Task: estimate the PBEsol ΔSCF on r²SCAN+rVV10 geometries result for a surface Ni atom (bonded to 4 Si, and to In of the adsorbate; level with the adsorbate-free surface's top heavy atom) beside reacted InCl3 (split into In (on Ni) and 3 × Cl (on Si)) on pristine NiSi(010) in the Pnma setting with b as the smallest lattice parameter (surface coverage 0.89 nm⁻²) (remark: its lab check passed, but had no case like this; the thin slab distorts; the surface is metastable, as it has a lower form; other products may be lower).
Answer: ΔE_B(Ni 2p3/2) relative to the substrate line -0.52 eV